According to BLYP, a (0 1 0)-oriented surface of Cd2BeMgTe4 (Cm, #8) (11.0 Å thick film) has a computed min. direct gap of 1.765 eV.
According to DSH, GaInO3 II has a computed largest Eg near the Fermi energy of 4.299 eV and a computed HOMO-LUMO gap of 4.299 eV. Experiment gives GaInO3 (β-Ga2O3 type, C2/m) a band gap of 3.3 eV (approximate).
At the r2SCAN level, LuTeH (P-6m2, #187) (remark: doubtful) shows an effective mass of electrons of 0.29 m0.
At the HSE06 level, Nb4Ba5O15 (P-3m1, #164) shows a computed largest Eg near the Fermi energy of 4.261 eV and a computed HOMO-LUMO gap of 4.261 eV. When Nb4Ba5O15 (P-3m1) is measured, the band gap is 3.85 eV (layered perovskite).
According to HSE06, Al_Co in Co2La5Te (Fmmm, #69) (1 of 8 replaced) has a density of states within about 0.4 eV of the Fermi energy of 0.735 states/eV per atom.
At the PBEsol level, a (1 1 0)-oriented surface of RhMnHf2 (Fm-3m, #225) (6.7 Å thick film) shows an electron work function of 4.25 eV.
According to r2SCAN, Sr substituting for Ca in CaYSc2Se4 (P2/m) (1 in 4) has an a of 6.934 angstrom, a b of 3.991 angstrom, a c lattice constant of 6.937 angstrom, an average distance from the dopant site to its 6 nearest neighbors of 2.960 angstrom and a change in average atomic volume of 1.042 %.
At the HSE06 level, the (110) surface of Hf5Ru4In (P4/mmm) (9.0 Å film) shows an electron work function of 4.37 eV.
According to PBEsol, Al2GaIn2As5 (C2, #5) (remark: without LO-TO splitting) has a highest-frequency Γ mode without LO–TO splitting of 345 cm⁻¹.
At the MS-B86bl level, neutral V_Nb (next to 3 Al, 3 Co, 9 Fe and 1 Nb) in AlCoFe7Nb3 (P3m1, #156) (36-atom simulation cell) (remark: not the ground state) shows a density of states within about 0.4 eV of the Fermi energy of 0.937 states/eV per atom, a DOS spin polarization near EF of -5.45 %, a cell spin magnetic moment of 41.57 μB and a largest single-site spin moment (m_max) of 2.286 μB.
According to r2SCAN, the (100) surface of YNiSiN (P4/nmm) (5.4 Å film) has a surface energy of 1.86 J/m².
At the r²SCAN+D3(BJ) level, ordered PdSe1.75S0.25 (P3m1, #156) shows a formation enthalpy of -0.32 eV/atom.
At the HSE06 level, RbCdIrCl6 (C2) shows a volume per atom of 30.3 Å3/atom.
According to LDA, Ti_V in W5V4 (I4/mmm, #139) (12.5% Ti substitution) has a density of states within about 0.4 eV of the Fermi energy of 0.847 states/eV per atom.
At the PET-OMat-S (machine-learned potential) level, neutral V_Ga in AlGaPt2Sr2 (C2/c, #15) (vs. pure elements, 24 atoms/cell) shows a defect formation energy of 1.28 eV.
At the EAM (force field) level, Al4Cu2Ni3Pt (P3m1, #156) shows a B0 of 91 GPa.